Calculated properties

With HSE, we obtain for Co2(SO4)3 in P-1 a theoretical band gap Eg of 2.54 eV.

Calculations on Zr6MnGe2 in P-62m with r²SCAN yield a reflectivity (450 nm) of 49 %, a reflectivity (550 nm) of 51 %, a reflectivity (633 nm) of 54 % and a reflectivity (650 nm) of 55 %.